DFT results

At the BEEF-vdW level, the Mg2Ni4C(001) surface [I41/amd, no. 141] (16.8 Å slab) shows a density of states within about 0.2 eV of the Fermi level of 0.641 states/eV per atom.
According to r²SCAN, a titanium-for-iridium substitution (site 1 of 2) in NbIr [Pmma, no. 51] (1/12 substitution) has a substitution energy of 1.26 eV.
At the TM level, a neutral Ru vacancy in LaRu2Ga3 [P6/mmm] (36-atom cell, from the pure elements) (remark: doubtful: it includes the strain energy of another functional's geometry) shows a formation energy of 0.84 eV.
According to PBEsol, a gallium-for-chromium substitution in MgCrO3 [R-3, no. 148] (1/8 substitution) has a density of states within about 0.4 eV of the Fermi level of 0.466 states/eV per atom, a spin polarisation near the Fermi level of 100 %, a net spin moment of the cell of 13 μB and a largest spin moment on one atom of 1.648 μB.
At the PBEsol level, InGa4As2Sb3 [I-4m2, no. 119] shows a formation energy of -0.14 eV per atom.
At the HSE06 level, an indium-for-silicon substitution in ThSiSe [I4/mmm, no. 139] (1/10 substitution) (remark: doubtful) shows a density of states within about 0.4 eV of the Fermi level of 0.189 states/eV per atom.
At the PBEsol level, K4Au7Ge2 [R-3m, no. 166] shows a density of states within about 0.4 eV of the Fermi level of 0.239 states/eV per atom.
At the MS0 level, the CuInSn(11-20) surface [R-3m, no. 166] (4.5 Å slab) (remark: doubtful: it includes the strain energy of another functional's geometry) shows a surface energy of 0.70 J/m².
At the PBEsol level, Ag2Al6As3PTe4 [Fmm2, no. 42] shows an electron effective mass of 0.38 electron masses.
At the HISS level, Co2Ge3O8 [C2/m, no. 12] shows a magnetic moment of 0.46 μB per atom.
At the HSE06 level, an antimony-for-cadmium substitution in cadmoselite (CdSe) (1/18 substitution) (remark: doubtful) shows a substitution energy of 3.16 eV.
According to PBEsol, Pd4Ag5 [I4/mmm, no. 139] has a formation energy of -0.04 eV per atom.
According to r2SCAN+rVV10, a neutral K interstitial in K2ZrF6 [C2/c] (54-atom cell) has a net spin moment of the cell of 1 μB and a largest spin moment on one atom of 0.371 μB.
According to PBEsol, the ZrPtSi2(001) surface [Cmcm, no. 63] (3.9 Å slab) has a work function of 4.69 eV.
At the HSE06 level, Ca2Fe2P2CN [Imma, no. 74] shows a volume of 14.3 Å³ per atom.
At the PBEsol level, the (001) surface of YBiO4 [P2/c] (8.2 Å film) shows an ionization energy of 7.27 eV.
According to r²SCAN, a neutral Li vacancy in elpasolite-type K2LiFeF6 [Fm-3m] (40-atom cell) has a net spin moment of the cell of 19 μB and a largest spin moment on one atom of 4.164 μB.
According to r²SCAN, a (110) film of Rh4Pt5 (about 12 Å thick ({100} on the underlying cubic axes), with Ir for the outermost Pt) has a work function of 5.51 eV.
At the SCAN+rVV10 level, CaPd2Sn [P63/mmc, no. 194] shows a density of states within about 0.2 eV of the Fermi level of 0.530 states/eV per atom.
At the WC level, a silicon-for-arsenic substitution in Ca2ZnNAs [P4/mmm, no. 123] (1/6 substitution) (remark: doubtful: it includes the strain energy of another functional's geometry) shows a substitution energy of 2.05 eV.
According to r2SCAN+SOC, the YInGaN3(001) surface [P21, no. 4] (10.6 Å slab) (remark: doubtful: it includes the strain energy of another functional's geometry) has a surface energy of 1.53 J/m².
At the mBEEF level, CaIn2PbBr6 [R3, no. 146] shows a hole mass (harmonic mean over directions) of 3.089 m_e.
According to SCAN+rVV10, a molybdenum-for-vanadium substitution in Hf2Nb2VC5 [R3m, no. 160] (1/4 substitution) (remark: doubtful: it includes the strain energy of another functional's geometry) has a substitution energy of 0.85 eV.
At the r²SCAN level, a neutral Ag-on-In antisite in Mg9AgIn2 [P4/mmm] (48-atom cell) shows a mean outward shift of the defect site's first shell of neighbours of -0.054 Å and a largest shift of a host atom of 0.064 Å.
At the r²SCAN level, a neutral Ga vacancy (next to 4 Ag, 6 Ga and 2 Mg) in MgAg2Ga5 [Pbam] (32-atom cell, from the pure elements) shows a formation energy of -0.15 eV.
At the MS-B86bl level, the (110) surface of HfZrAg [P4/mmm] (9.0 Å film) shows a density of states within about 0.2 eV of the Fermi level of 1.263 states/eV per atom.
According to r²SCAN, Cd substituting for Cu in Cu3AsS4 [P-43m] (1 in 12) has a lattice constant a of 5.311 Å, a mean distance from the doped site to its 4 nearest neighbours of 2.514 Å and a change in volume per atom of 3.146 %.
At the r2SCAN+rVV10 level, the Pb2Sn2S3Te(100) surface [P-1, no. 2] (6.9 Å slab) (remark: doubtful: the cells may differ in a second way, such as a distortion that only some of them made, so their differences needn't come from the stated change) shows a surface energy of 0.68 J/m².
According to PBEsol, a neutral Ag vacancy (8-fold site) in Pd7Ag6 [R-3m] (52-atom cell) has a density of states within about 0.4 eV of the Fermi level of 0.605 states/eV per atom.
According to PBEsol, a tellurium-for-phosphorus substitution (site 10 of 10) in SrSi7P10 [P1, no. 1] (x_Te = 10%) has a computed widest gap near the Fermi level of 0.358 eV and a computed gap between filled and empty levels of 0.000 eV.
At the HSE12s level, a neutral Pt-on-Se antisite (site 3 of 4) in TiSnPt2Se8 [C2/m] (24-atom cell) shows a density of states within about 0.4 eV of the Fermi level of 0.184 states/eV per atom.
At the PBEsol level, the CuInS2(010) surface [Pna21, no. 33] (15.5 Å slab) shows an electron affinity of 4.60 eV. Experiment gives CuInS2 (chalcopyrite, I-42d) an electron affinity of 4.04 eV.